DFT results

In₂GaAlO₆ in R3, rhombohedral, -3% uniaxial deformation along [11-20] by DFT (PBEsol) -> unit-cell parameter c 13.70 Å, density 6.650 g/cc, mean distance to the closest neighbouring atom 1.943 Å, shortest O–X distance (X in the first shell) 1.867 Å, longest O–neighbour distance in the first coordination sphere 2.297 Å, average lateral strain 1.061 %